Within r2SCAN with half a core hole, an O atom (neighbours Ga at 1.84 Å (which has 5 O), Ga at 1.85 Å (4 O), Zn at 1.91 Å (4 O)) in glassy InGaZnO<sub>4</sub> (quenched, defect-free, sample ID 7, 1 eV broadening applied, energy calibrant: measured ZnO peak) (remark: such values missed their lab check; a learned potential made the glass) is found to have an onset of the O K-edge absorption (where the cross-section reaches 0.25 Mb) of 533.19 eV, a centroid of the O K-edge absorption (over 528 to 548 eV) of 539.18 eV, a peak energy of the O K-edge absorption (1st of 2 peaks) of 536.3 eV and a peak energy of the O K-edge absorption (2nd of 2 peaks) of 538.1 eV.